Simulation summary

r2SCAN + transition-state theory with a kT/h prefactor gives a Si dangling bond (backed by three Si, a centre of the Pb family) near the interface of Si(001) surface covered with SiO2 (0.9 Å into the Si from interface 1, total charge +1, reaction: Si-H + H on an anion → bare Si + H2) (remark: one path at one site in one model; the H2 is bound to the site; may include a change elsewhere in the stack; the same calculation in HSE06 missed its lab check) a decadic logarithm of the ZPVE-corrected rate constant of the reverse reaction in s⁻¹ at 125 °C of 8.1 and a decadic logarithm of the ZPVE-corrected rate constant of the reverse reaction in s⁻¹ at 400 °C of 10.3. RPBE + transition-state theory with a kT/h prefactor gives a Si dangling bond (backed by two Si and one Ge, a centre of the Pb family) near the interface of SiO2 on biaxially strained Si0.75Ge0.25(001) (in-plane lattice constant of Si) (0.9 Å into the Si0.75Ge0.25 from interface 1, total charge 0, reaction: Si-H + H2O → Si-OH + H2) (remark: one path at one site in one model; an end point may not be fully relaxed; not checked against measurements) a decadic logarithm of the ZPVE-corrected rate constant of the reverse reaction in s⁻¹ at 125 °C of -8.6 and a decadic logarithm of the ZPVE-corrected rate constant of the reverse reaction in s⁻¹ at 400 °C of 0.4. RPBE + transition-state theory with a kT/h prefactor gives an N dangling bond (backed by two Si) near the interface of Si3N4 on the polar faces of Al0.25Ga0.75N (4.8 Å into the amorphous Si3N4 from interface 2, the N face, (000-1), of Al0.25Ga0.75N against Si3N4, total charge 0, reaction: N• + H2 → N-H + H) (remark: one path at one site in one model; not checked against measurements) a decadic logarithm of the ZPVE-corrected rate constant of the reverse reaction in s⁻¹ at 125 °C of 10.3 and a decadic logarithm of the ZPVE-corrected rate constant of the reverse reaction in s⁻¹ at 400 °C of 11.6. r2SCAN + transition-state theory with a kT/h prefactor predicts that a Ga dangling bond with two As and one O back-bond near the Al2O3/cation-terminated In0.5Ga0.5As(001) interface (0.5 Å into the In0.5Ga0.5As from interface 1, the upper cation-terminated (001) face of In0.5Ga0.5As against Al2O3, total charge +1, reaction: Ga-H → bare Ga + H in a nearby bond) (remark: one path at one site in one model; the bonds that change differ from those named; a higher saddle may be missing; not checked against measurements) has a decadic logarithm of the ZPVE-corrected rate constant of the reverse reaction in s⁻¹ at 125 °C of 1.5 and a decadic logarithm of the ZPVE-corrected rate constant of the reverse reaction in s⁻¹ at 400 °C of 6.4. r2SCAN+rVV10 + transition-state theory with a kT/h prefactor predicts that an N dangling bond bonded to two Si, close to the interface of Si3N4 on polar GaN faces (2.4 Å into the amorphous Si3N4 from interface 2, the N face, (000-1), of GaN against Si3N4, total charge 0, reaction: N-H + H′2 → N-H′ + HH′) (remark: one path at one site in one model; an end point may not be fully relaxed; more than one step, with one saddle converged; not checked against measurements) has a decadic logarithm of the ZPVE-corrected rate constant of the reverse reaction in s⁻¹ at 125 °C of -1.4 and a decadic logarithm of the ZPVE-corrected rate constant of the reverse reaction in s⁻¹ at 400 °C of 4.7. r2SCAN + transition-state theory with a kT/h prefactor predicts that host-network oxygen near the interface of a-InGaZnO4 covered by a-Al2O3 (1.2 Å into the amorphous Al2O3 from interface 1, total charge +1, reaction: O-H → H on another O, sought towards the channel's middle) (remark: one path at one site in one model; the products have a lower arrangement; not checked against measurements) has a decadic logarithm of the ZPVE-corrected rate constant of the reverse reaction in s⁻¹ at 125 °C of 2.0 and a decadic logarithm of the ZPVE-corrected rate constant of the reverse reaction in s⁻¹ at 400 °C of 6.7. r2SCAN + transition-state theory with a kT/h prefactor gives a dangling bond on a Si atom with two Si-Ge bonds and one Si-O bond near the interface of a HfO2/SiO2 gate stack on Si0.75Ge0.25(001) pseudomorphically strained to Si (0.4 Å into the Si0.75Ge0.25 from interface 4, the lower (001) face of Si0.75Ge0.25 against SiO2, total charge 0, reaction: among the atoms of Si-H + HCl, a step that breaks Si-H, O-H and Hf-Cl and forms Si-Cl and H-H) (remark: one path at one site in one model; a more direct path may be much lower; the products have a lower arrangement; not checked against measurements) a decadic logarithm of the ZPVE-corrected rate constant of the reverse reaction in s⁻¹ at 125 °C of 0.9 and a decadic logarithm of the ZPVE-corrected rate constant of the reverse reaction in s⁻¹ at 400 °C of 6.1. RPBE + transition-state theory with a kT/h prefactor gives a Si dangling bond (backed by two C and one N) near the interface of nitrided SiO2 on 4H-SiC(11-20) (0.6 Å into the 4H-SiC from interface 1, total charge 0, reaction: Si• + H2O → Si-OH + H) (remark: one path at one site in one model; an end point may not be fully relaxed; more than one step, with one saddle converged; the path dips below its end; not checked against measurements) a decadic logarithm of the ZPVE-corrected rate constant of the reverse reaction in s⁻¹ at 125 °C of 3.5 and a decadic logarithm of the ZPVE-corrected rate constant of the reverse reaction in s⁻¹ at 400 °C of 7.6. HISS + transition-state theory with a kT/h prefactor predicts that host-network oxygen near the interface of a-InGa3Zn2O8 covered by a-Al2O3 (0.8 Å into the amorphous InGa3Zn2O8 from interface 2, total charge +1, reaction: O-H → H on another O, sought towards the channel's middle) (remark: one path at one site in one model; an end point may not be fully relaxed; a higher saddle may be missing; not checked against measurements) has a decadic logarithm of the ZPVE-corrected rate constant of the reverse reaction in s⁻¹ at 125 °C of 6.4 and a decadic logarithm of the ZPVE-corrected rate constant of the reverse reaction in s⁻¹ at 400 °C of 9.3. r2SCAN + transition-state theory with a kT/h prefactor predicts that a regular O atom near the interface of amorphous SiO2 on amorphous InGaZnO4 (4.2 Å into the amorphous InGaZnO4 from interface 1, total charge +1, reaction: O-H → H on another O, sought towards the channel's middle) (remark: one path at one site in one model; not checked against measurements) has a decadic logarithm of the ZPVE-corrected rate constant of the reverse reaction in s⁻¹ at 125 °C of 10.5 and a decadic logarithm of the ZPVE-corrected rate constant of the reverse reaction in s⁻¹ at 400 °C of 11.7. HSE06 + transition-state theory with a kT/h prefactor predicts that V_O near an interface of HfO2/SiO2/Si(001) (0.3 Å into the Si from interface 1, the upper (001) face of Si against SiO2, total charge +1, reaction: Si-H-Si → Si-Si + H on a nearby anion) (remark: one path at one site in one model; the products have a lower arrangement; not checked against measurements) has a decadic logarithm of the ZPVE-corrected rate constant of the reverse reaction in s⁻¹ at 125 °C of -3.4 and a decadic logarithm of the ZPVE-corrected rate constant of the reverse reaction in s⁻¹ at 400 °C of 3.5. HISS + transition-state theory with a kT/h prefactor predicts that a regular O atom near the interface of amorphous Al2O3 on amorphous InGaZn4O7 (0.7 Å into the amorphous Al2O3 from interface 1, total charge +1, reaction: O-H → H on another O, sought towards the channel's middle) (remark: one path at one site in one model; not checked against measurements) has a decadic logarithm of the ZPVE-corrected rate constant of the reverse reaction in s⁻¹ at 125 °C of 10.8 and a decadic logarithm of the ZPVE-corrected rate constant of the reverse reaction in s⁻¹ at 400 °C of 11.9.